Simulation summary

| Formula | Symmetry | System | Method | Remark | Result | experiment |
|---|---|---|---|---|---|---|
| (1 1 -2) PdNi₇Ge₈ surface | P-1 | spin-restricted | r²SCAN | - | E_surf 1.3 J/m2 | - |
| TbCu3S3 | R-3 | - | HSE | 4f levels left out | calculated smallest direct gap 2.47 eV; calculated electronic band gap E_g with SOC included 2.12 eV | TbCu3S3 (trigonal, P-3): band gap = 1.62 eV (conductivity) |
| ordered MgTe₀.₇₅S₀.₂₅ | P-43m | - | r2SCAN+rVV10 | - | a-axis lattice thermal conductivity at 300 K (r2SCAN, phonon BTE) 9.62 W/(m·K); κ_ph(300 K) parallel to b from the Peierls–Boltzmann equation at the r²SCAN level 9.62 W/(m·K); lattice thermal conductivity along the c axis at 300 K (BTE, r2SCAN) 9.62 W/(m·K); Λ at κ_cum/κ_L = 0.5 (r2SCAN phonon BTE, 300 K) 112.0 nm; isotopically pure average lattice thermal conductivity at 300 K (r2SCAN, BTE) 10.21 W/(m·K); 4-phonon to total scattering rate ratio for heat-carrying modes (phonon BTE, r2SCAN, 300 K) 19.2 % | - |
| AlGeTe₃ | P-31m | temperature: 600, carriers: electrons, doping: 19 | r²SCAN | - | AMSET peak σS² along the most favourable axis divided by σS² along the least favourable axis at equal n-type doping and 600 K 2.7; zT_max (n-type, 600 K, assumed κ_lat) 1.16; deformation potential constant E_1 for electrons 2.9 eV; ε_∞ used in AMSET 10.5 | - |
| Ba5Pt2Au2 | Cmce | - | r²SCAN | - | theoretical density 8.04 g/cm3; E_hull (compound itself excluded from the hull) 13 meV per atom; energy of cohesion 3.92 eV/atom; total density of states (TDOS) at E_F 0.46 per eV per atom | - |
| ordered In₁.₅Ga₀.₅O₃ | R3 | - | an independent-particle absorption spectrum (r2SCAN+rVV10, shifted to HSE06's gap) | - | calculated blueshift of the optical absorption onset from the electronic band gap 0.34 eV; birefringence at a wavelength of 589 nm 0.048; real part of the complex refractive index at 589 nm 2.05 | - |
| K3Tl(TeO3)2 | P-3 | - | r²SCAN | - | ΔE_f -1.5 eV/atom | - |
| Ruddlesden-Popper Mn₂K₃F₇ | - | - | r2SCAN+U | - | net magnetization 0.0 μB/atom | - |
| GaV₈C₄ | C2/m | - | r²SCAN | - | average volume per atom 11 Å³/atom | - |
| (1 1 1) anti-PbCl2-type dicesium selenide surface | - | - | r2SCAN+rVV10 | perhaps lowered by a distortion | E_surf 0.3 J/m2 | - |
| Cd4TeS3 | R3m | - | r2SCAN+rVV10 | - | theoretical density 5.14 g/cm3; E_hull (compound itself excluded from the hull) 39 meV per atom; energy of cohesion 2.81 eV/atom | - |
| TaNi5Zn2 | I4/mmm | - | r²SCAN | - | theoretical density 10.66 g/cm3; E_hull (compound itself excluded from the hull) -7 meV per atom; energy of cohesion 4.55 eV/atom; total density of states (TDOS) at E_F 0.32 per eV per atom | - |
| TaBi₃O₇ | P-1 | - | r2SCAN+rVV10 | - | average volume per atom 16 Å³/atom | - |
| PdRb₂F₆ | P6₃mc | - | BSE on r2SCAN | - | linear dichroism in F K-edge XAS 0.45 Mb; BSE core-exciton binding energy of the first F K-edge peak 4.6 eV | - |
| Sn₃SrSe₄ | Pm | - | AMSET without the carriers' screening of phonons (r2SCAN's bands fitted to HSE06's, with spin-orbit coupling) | - | AMSET hole drift mobility at T = 600 K 35 cm2/V·s; p-type PF_max (AMSET, 600 K) 4.5 μW/(cm K²); p-type Seebeck coefficient S (10¹⁹ cm⁻³, 600 K, AMSET) 264 uV/K; maximum p-type thermoelectric figure of merit at 600 K (assumed κ_L) 0.24; second-best-axis μ_p at 600 K computed with AMSET 43 cm2/V·s; hole POP scattering rate at 600 K (undoped crystal) 146.9 per ps | - |
| Cu₂B₂Te₃Se | C2 | temperature: 300, mass of: Te, mass: 32.1 | Boltzmann equation in r2SCAN, with Te's mass set to 32.1 | - | orientation-averaged phonon thermal conductivity at 300 K from the Boltzmann transport equation using r²SCAN and a modified mass for one element 7.79 W/(m·K); lattice thermal conductivity along the most conductive direction at 300 K (BTE, r2SCAN, atomic mass of one element changed) 8.61 W/(m·K); lowest directional κ_L at 300 K (r2SCAN, phonon BTE, mass of one element altered) 7.03 W/(m·K); κ_lat anisotropy ratio (max/min) at 300 K from the r2SCAN phonon BTE with mass substitution on a single element 1.22; direction-averaged κ_L at 300 K without isotope scattering (r2SCAN phonon BTE, modified atomic mass for one element) 7.95 W/(m·K); mean phonon Γ/ω at 300 K (r2SCAN BTE, atomic mass of one species altered) 1.34 % | - |
| scheelite hafnium germanate | - | - | r2SCAN with independent particles and HSE06's gap | - | Abbe's number 53.9; polarization anisotropy of the absorption onset 0.07 eV; ε_∞ (IPA) 3.99; maximum theoretical power conversion efficiency (PCE) of a solar absorber layer 500 nm thick 0.0 %; absorption coefficient at 589 nm 0.00 per μm | - |
| W₃Si₄ | I4/mmm | - | phonons alone in PBEsol, at 300 K | - | electron λ_mfp(300 K) 20.2 nm | - |
| Al4SnO8 | C2/m | - | r²SCAN | - | net magnetization 0.0 μB/atom | - |
| UWO5 | P2221 | temperature: 300 | Boltzmann equation in PET-OMat, on a structure that the potential relaxed and DFT didn't | without scattering by electrons or spins | lattice contribution to the thermal conductivity along b at 300 K (Boltzmann transport, ML interatomic potential) 4.99 W/(m·K); lattice thermal conductivity κ_L in the c direction at 300 K from the phonon BTE with a machine learning interatomic potential 4.44 W/(m·K) | - |
| B2 TiCo | Pm-3m | - | Meep, on r2SCAN | - | dense L/S contrast of the mask 92.5 %; two-pitch best-focus delta of the mask 15.7 nm | - |
| Zr3In | P4/mmm | - | Meep, on r2SCAN+rVV10 | - | polarization contrast ratio of the wire grid at a wavelength of 193 nm 13.4 dB; optical transmittance of the wire grid at a wavelength of 193 nm 29 % | - |
| arsenic monosulfide (As₄S₄) | C2/c | - | HSE | - | calculated smallest direct gap 2.53 eV | - |
| Mg4Sb2O9 | P-3c1 | - | r²SCAN | - | net magnetization 0.0 μB/atom | - |
| MoCaN₃ | C2/m | - | Boltzmann equation in the hybrid HSE06 | - | HSE06 BTE fraction of phonon thermal conductivity arising from intermode tunneling at 300 K 4.00 %; κ_L anisotropy (max/min) at 300 K from the HSE06 phonon BTE 2.06; lattice thermal conductivity along the least conductive direction at 300 K (BTE, HSE06) 4.67 W/(m·K); mean phonon Γ/ω (HSE06, 300 K) 2.0 %; average lattice thermal conductivity at 300 K (HSE06) 7.05 W/(m·K) | - |
| Co₄Fe₅Ge | R-3m | - | r2SCAN, for the best-conducting or the mean polarisation | above a zero of ε1 at 1.66 eV that is too damped to count | lowest plasmon resonance energy (max-conductivity or avg. polarization) 16.64 eV | - |
| Co2(CO3)(OH)2 | P21/c | - | r2SCAN+U | - | calculated smallest direct gap 3.24 eV | - |
| (0 1 0) CaGe surface | Cmcm | - | r²SCAN | - | electron work function 2.0 eV | - |
| SnTiO₄ | Cmmm | - | the Bethe-Salpeter equation (on r2SCAN's bands) | - | BSE-calculated electron–hole binding energy of the lowest-lying spin-singlet exciton 0.379 eV; energy of the lowest singlet exciton relative to the lowest triplet 17.9 meV; E(first non-dark singlet) − E(S_1) 379 meV | - |
| ordered ScSe₀.₇₅S₀.₂₅ | Pm-3m | - | r²SCAN | - | bulk modulus 92 GPa | - |
| Ta₂NaRbO₆ | Amm2 | - | r²SCAN | - | r2SCAN electronic dielectric constant 4.85 | - |
| (10-12) hafnium tin carbide MAX phase surface | - | - | r²SCAN | - | electron work function 3.7 eV | - |